According to HSEsol, RhPt8 in I4/mmm, no. 139 (uniaxial strain ε = -1.5% along [001]) has a calculated bandgap of 0.00 eV.
At the r2SCAN meta-GGA level, Sn2SiGe5C2 in Cm, no. 8 (ε_biax = +1% in the (001) plane) shows a density of states N(E) averaged over approximately EF ± 0.2 eV of 0.067 states/eV per atom, an energy difference ΔE with respect to the unstrained lattice of 1.888 meV atom⁻¹ and an average in-plane stress (tensile positive) of 1.617 GPa.
According to r2SCAN meta-GGA, CeSF in P4/nmm (-0.75% biaxial strain in the (001) plane) has a magnetic moment of 0.33 μB per atom.
According to BEEF-vdW, L12 Fe3Pt in Pm-3m, no. 221 has a density of states N(E) averaged over approximately EF ± 0.2 eV of 1.069 states/eV per atom, a mean Fermi velocity ⟨vF⟩ of 2.888 10⁵ m/s, a DOS spin polarization near EF of -73.61 %, an elastic modulus C11 of 174.4 GPa, an elastic modulus C12 of 178.1 GPa and an elastic modulus C13 of 161.9 GPa.